Computed values

formula, system, functional, remark, result
bimolecular oxidative-addition reaction between IrH(CO)₃(g) and SiH₄(g) producing IrH₂(SiH₃)(CO)₃(g), -, ωB97M-V//ωB97X-D3(BJ), this method missed its lab check on transition metals' reaction enthalpies, ΔH of reaction at 298 K -119.5 kJ mol⁻¹; Gibbs free energy of reaction at 100 °C and 1 bar -64.1 kJ mol⁻¹; Gibbs free energy of reaction at 200 °C and 1 bar -48.8 kJ mol⁻¹; Gibbs free energy of reaction at 300 °C and 1 bar -33.7 kJ mol⁻¹; Gibbs free energy of reaction at 400 °C and 1 bar -18.7 kJ mol⁻¹
the gas-phase oxidative addition Ru(PhEt) + SiH4 → RuH(PhEt)(SiH3), PhEt: ethylbenzene, PBE0-D3(BJ)//ωB97X-D3(BJ) (ωB97X-V for some structures), the same calculation in ωB97M-V missed its lab check on transition metals' reaction enthalpies, ΔH of reaction at 298 K -182.4 kJ mol⁻¹
the gas-phase reaction In(OtBu)3 + HF → InF(OtBu)2 + tBuOH, -, PBE0-D3(BJ), not checked against measurements, enthalpy change of the reaction at 298 K -23.1 kJ mol⁻¹; ΔS of reaction at T = 298 K and p = 1 bar 48 J/(mol K)
gas-phase reaction SnMe4 + H2O → SnMe3(OH) + CH4, -, ωB97M-V//PBE0-D3(BJ), not checked against measurements, enthalpy change of the reaction at 298 K -51.6 kJ mol⁻¹; Gibbs energy change on reaction at 298 K and 1 bar -56 kJ mol⁻¹; Gibbs energy change on reaction at 500 K and 1 bar -58 kJ mol⁻¹; Gibbs energy change on reaction at 700 K and 1 bar -61 kJ mol⁻¹
gas-phase reaction SiBr(CH3)3 → C2H6 + SiBrCH3, -, r2SCAN+rVV10//PBE0-D3(BJ), not checked against measurements, molar reaction enthalpy at 298 K 261.3 kJ mol⁻¹
gas-phase ligand-exchange reaction RuCl₄ + BH₃ → RuHCl₃ + BH₂Cl, -, PBE0-D3(BJ)//ωB97X-D3(BJ), not checked against measurements; a ground state's spin is unsure, ΔH of reaction at 298 K -82.4 kJ mol⁻¹
the gas-phase reaction As(NMe2)3 + NH3 → As(NH2)(NMe2)2 + HNMe2, -, ωB97M-V//PBE0-D3(BJ), not checked against measurements, enthalpy change of the reaction at 298 K 10.1 kJ mol⁻¹; Gibbs energy change on reaction at 298 K and 1 bar 2 kJ mol⁻¹; Gibbs energy change on reaction at 500 K and 1 bar -4 kJ mol⁻¹; Gibbs energy change on reaction at 700 K and 1 bar -10 kJ mol⁻¹
gas-phase abstraction Ru(PhEt)(chd) + H → Ru(cyclo[CH2CHCHCHCHCH])(PhEt) + H2, "PhEt: ethylbenzene, chd: 1,3-cyclohexadiene", r2SCAN-D4//ωB97X-D3(BJ), the same calculation in ωB97M-V missed its lab check on transition metals' reaction enthalpies, ΔH of reaction at 298 K -84.3 kJ mol⁻¹
gas-phase reaction Si(CH3)3(OC(CH3)(CHC(CH3)(O))) → Si(CH3)(OC(CH3)(CHC(CH3)(O))) + C2H6, -, PBE0-D3(BJ), not checked against measurements, "molar reaction enthalpy at 298 K 143.7 kJ mol⁻¹; molar reaction entropy at 298 K, 1 bar 132 J/(mol K)"
the gas-phase reaction Al(CH3CH(CH3)O)I2 → Al(CH3CHO)I2 + CH3, -, RPBE//PBE0-D3(BJ), not checked against measurements, molar reaction enthalpy at 298 K 312.1 kJ mol⁻¹
gas-phase abstraction reaction of SiH₃N(CH₃)₂ with OH to give SiH₃N(CH₂)(CH₃) and H₂O, -, CCSD(T)//ωB97X-D3(BJ), -, ΔH of reaction at 298 K -111.1 kJ mol⁻¹
gas-phase reaction Ca(OtBu)2 → Ca(OH)(OtBu) + Me2C=CH2, -, PBE0-D3(BJ), not checked against measurements, enthalpy change of the reaction at 298 K 68.7 kJ mol⁻¹; ΔS of reaction at T = 298 K and p = 1 bar 171 J/(mol K)
gas-phase reaction ZnH(OEt) → ZnH2 + MeCHO, -, r2SCAN-D4//PBE0-D3(BJ), not checked against measurements, enthalpy change of the reaction at 298 K 110.7 kJ mol⁻¹
the gas-phase reaction SiBr2I2 → SiBr2I + I, -, rev-vdW-DF2//PBE0-D3(BJ), -, molar reaction enthalpy at 298 K 260.9 kJ mol⁻¹
gas-phase reaction Al(N(CH3)2)2(hfac) → AlH(N(CH3)2)(hfac) + CH3NCH2, hfac: hexafluoroacetylacetonate, r2SCAN+rVV10//PBE0-D3(BJ), not checked against measurements, molar reaction enthalpy at 298 K 173.5 kJ mol⁻¹
gas-phase reaction Al(CH3CH(CH2)CH3)2(N(CH3)2) → Al(CH3CH(CH2)CH2)(CH3CH(CH2)CH3) + HN(CH3)2, -, PBE0-D3(BJ), not checked against measurements, "molar reaction enthalpy at 298 K 186.6 kJ mol⁻¹; molar reaction entropy at 298 K, 1 bar 167 J/(mol K)"
gas-phase oxidative addition Ru(cymene) + NH3 → RuH(cymene)(NH2), cymene: p-cymene, PW6B95-D3(BJ)//ωB97X-D3(BJ) (ωB97X-V for some structures), the same calculation in ωB97M-V missed its lab check on transition metals' reaction enthalpies, ΔH of reaction at 298 K -164.6 kJ mol⁻¹
gas-phase reaction ZrCp2Cl2 + H2O → ZrCp2Cl(OH) + HCl, -, CCSD(T)//PBE0-D3(BJ), not checked against measurements, enthalpy change of the reaction at 298 K 51.0 kJ mol⁻¹
the gas-phase reaction CH3CH2CH2CH3 → CH3CH2CH2 + CH3, -, optB88-vdW//PBE0-D3(BJ), not checked against measurements, molar reaction enthalpy at 298 K 358.3 kJ mol⁻¹
gas-phase reaction Ta(OMe)5 + H2 → TaH(OMe)4 + MeOH, -, ωB97M(2)//PBE0-D3(BJ), not checked against measurements, enthalpy change of the reaction at 298 K 120.3 kJ mol⁻¹
the gas-phase reaction Al(CH3CH(CH2)CH3)2(acac) → Al(CH3CH(CH2)CH3)(CH3CHCH2)(acac) + CH3, acac: acetylacetonate, PBE0-D3(BJ), not checked against measurements, "molar reaction enthalpy at 298 K 334.2 kJ mol⁻¹; molar reaction entropy at 298 K, 1 bar 195 J/(mol K)"
"PtCl₂(CO)₂ + HN(CH₃)₂ → Pt(N(CH₃)₂)Cl(CO)₂ + HCl (protonolysis, gas phase)", -, PW6B95-D3(BJ)//ωB97X-D3(BJ), the same calculation in ωB97M-V missed its lab check on transition metals' reaction enthalpies, ΔH of reaction at 298 K 84.3 kJ mol⁻¹
the gas-phase reaction Al(EtCp)(CH3)2 → Al(EtCp)(CH3) + CH3, -, ωB97M(2)//PBE0-D3(BJ), not checked against measurements, molar reaction enthalpy at 298 K 328.7 kJ mol⁻¹
the gas-phase ligand exchange WOCl4 + Si2H6 → WH(O)Cl3 + SiH3SiH2Cl, -, CCSD(T)//ωB97X-D3(BJ), not checked against measurements, ΔH of reaction at 298 K -8.0 kJ mol⁻¹
gas-phase reaction Al(N(CH3)2)2(dmap) → Al(CH3N(CH2)CH2CH(CH3)O)(N(CH3)2) + HN(CH3)2, dmap: 1-dimethylamino-2-propoxide, r2SCAN+rVV10//PBE0-D3(BJ), not checked against measurements, molar reaction enthalpy at 298 K 192.5 kJ mol⁻¹
gas-phase reaction CH2CHI → C2H2 + HI, -, ωB97M-V//PBE0-D3(BJ), not checked against measurements, molar reaction enthalpy at 298 K 129.4 kJ mol⁻¹
gas-phase reaction RuO3 → RuO + O2, -, ωB97M(2)//PBE0-D3(BJ), not checked against measurements; far from the other functionals; spin-orbit coupling is treated only roughly, molar reaction enthalpy at 298 K 513.9 kJ mol⁻¹
"Al(CH₃)₃ + HN(CH₃)₂ → Al(N(CH₃)₂)(CH₃)₂ + CH₄ (protonolysis, gas phase)", -, PBE0-D3(BJ)//ωB97X-D3(BJ), -, ΔH of reaction at 298 K -97.2 kJ mol⁻¹
gas-phase reaction NbCl5 + H2 → NbHCl4 + HCl, -, ωB97M-V//PBE0-D3(BJ), not checked against measurements, enthalpy change of the reaction at 298 K 86.0 kJ mol⁻¹; Gibbs energy change on reaction at 298 K and 1 bar 75 kJ mol⁻¹; Gibbs energy change on reaction at 500 K and 1 bar 67 kJ mol⁻¹; Gibbs energy change on reaction at 700 K and 1 bar 60 kJ mol⁻¹
gas-phase conversion of SiH(CH₃)₃ to Si(CH₃)₃(OCHO) via protonolysis by HCOOH with release of H₂, -, PBE0-D3(BJ)//ωB97X-D3(BJ), -, ΔH of reaction at 298 K -90.0 kJ mol⁻¹
gas-phase reaction Si(CH3)3(OCH3) + Si(OH)(NH2)3 → Si(CH3)3(OSi(NH2)3) + CH3OH, second reactant: a molecular model of a silanol on nitride; surface modeled: silicon nitride, PW6B95-D3(BJ)//ωB97X-D3(BJ), not checked against measurements, ΔH of reaction at 298 K -21.5 kJ mol⁻¹
the gas-phase reaction WCp2H2 + H2 → WCpH3 + CpH, -, r2SCAN-D4//PBE0-D3(BJ), not checked against measurements; a ground state's spin is unsure, enthalpy change of the reaction at 298 K 325.1 kJ mol⁻¹